Computed values

We ran DD-RSH-CAM on manganese in an interstitial position ($\mathrm{Mn_{i}}$) in wurtzite aluminum nitride (remark: a lower state may be missing; less sure for a partly filled d or f shell; this method missed its lab check) and found that its transition level above valence band (+3/+2) is 0.55 eV, its transition level below conduction band (+3/+2) is 5.84 eV, its transition level above valence band (+2/+1) is 4.45 eV, its transition level below conduction band (+2/+1) is 1.94 eV, its transition level above valence band (+1/0) is 5.57 eV and its transition level below conduction band (+1/0) is 0.82 eV. We ran HSE on zinc in an interstitial position ($\mathrm{Zn_{i}}$) in ceria (cerium dioxide) in Fm$\bar{3}$m (remark: r2SCAN misplaces the host's 4f levels; a lower state may be missing; the host's gap may be too narrow; this method missed its lab check) and found that its transition level above valence band (+2/+1) is 3.07 eV and its transition level below conduction band (+2/+1) is 0.55 eV. When Ga-site Bi in free-standing GaSe single layer is calculated with HSE (remark: a charge is only barely stable; such values missed their lab check), the transition level above valence band (+2/+1) is 0.05 eV, the transition level below conduction band (+2/+1) is 2.80 eV and the transition level relative to the vacuum level (+2/+1) is -6.26 eV. We ran r2SCAN+rVV10 with HSE06 band edges + a hydrogenic model with r2SCAN's band mass on Hf on Al's site in In3AlAs4 in P-43m (an ordered alloy) (remark: spin-orbit coupling matters here, and is left out; less sure for a partly filled d or f shell; this method missed its lab check) and found that its transition level above valence band (+1/0) is 1.03 eV and its transition level below conduction band (+1/0) is 0.00 eV. When Si on O's site in monoclinic HfO2 in P21/c (on the 4e site with 3 Hf + 1 O neighbours at a mean 2.19 Å) is calculated with r2SCAN with HSE06 band edges (remark: an unsure finite-size correction; the host's gap may be too narrow), the transition level above valence band (+6/+4) is 2.51 eV, the transition level below conduction band (+6/+4) is 3.17 eV, the transition level above valence band (+4/+2) is 3.24 eV and the transition level below conduction band (+4/+2) is 2.44 eV. When a phosphorus-for-oxygen substitution ($\mathrm{P_{O}}$) in InGaZnO$_{4}$ (IGZO) in P2/m (ordered cation arrangement, at the O site with 3 In and 1 Zn nearest neighbours, mean distance 2.12 Å, net magnetization 0 μB in charge state +7 and 1 μB in charge state +6, metastable structure in charge state +6) is calculated with HSE (remark: it has rearranged away from the named sites; one charge is never the lowest (negative U); an unsure charge correction), the transition level above valence band (+7/+6) is 1.79 eV and the transition level below conduction band (+7/+6) is 1.22 eV. When Nb substituting for Mo in an isolated 2H-MoS$_{2}$ monolayer biaxially stretched by 4% is calculated with HSE (remark: such values missed their lab check), the transition level above valence band (+1/0) is -0.23 eV, the transition level below conduction band (+1/0) is 1.52 eV, the transition level relative to the vacuum level (+1/0) is -6.39 eV, the transition level above valence band (0/-1) is 0.54 eV, the transition level below conduction band (0/-1) is 0.75 eV and the transition level relative to the vacuum level (0/-1) is -5.61 eV. We ran HSE on the N_O defect in a-In-Zn-O (In/Zn = 1/2) (O site originally coordinated by three Zn at 1.92, 1.99 and 2.08 Å and one In at 2.10 Å) (remark: a learned potential made the glass; not checked against measurements, and a related check on crystals missed; one site in one model) and found that its transition level above valence band (+1/-1) is 1.66 eV. When Pd on Si's site in 4H-SiC in P63mc (on the hexagonal site of Si, net spin 0 μB at charge +2 and 1 μB at charge +1) is calculated with r²SCAN (remark: this method missed its lab check), the transition level above valence band (+2/+1) is 0.14 eV and the transition level below conduction band (+2/+1) is 2.47 eV. We ran DD-r2SCAN on substitutional nitrogen neighboring substitutional zinc ($\mathrm{N_{Si}}$–$\mathrm{Zn_{Si}}$) in diamond cubic silicon in Fd$\bar{3}$m (lowest-energy configuration for each charge state) and found that its transition level above valence band (0/-1) is 0.23 eV, its pressure coefficient of the transition level's height above the valence band (0/-1) is 16 meV/GPa and its pressure coefficient of the transition level's depth below the conduction band (0/-1) is -33 meV/GPa. We ran r2SCAN+rVV10 with HSE06 band edges on a tungsten-for-germanium substitution ($\mathrm{W_{Ge}}$) in cristobalite-like germanium diselenide in I$\bar{4}$2d (remark: spin-orbit coupling matters here, and is left out; less sure for a partly filled d or f shell) and found that its transition level above valence band (+1/0) is 1.00 eV, its transition level below conduction band (+1/0) is 1.38 eV, its transition level above valence band (0/-2) is 1.74 eV and its transition level below conduction band (0/-2) is 0.64 eV. When Ta_Pt in free-standing monolayer 1T-PtSe$_{2}$ is calculated with HSE (remark: such values missed their lab check), the transition level above valence band (+1/0) is 1.06 eV, the transition level below conduction band (+1/0) is 0.92 eV and the transition level relative to the vacuum level (+1/0) is -5.08 eV.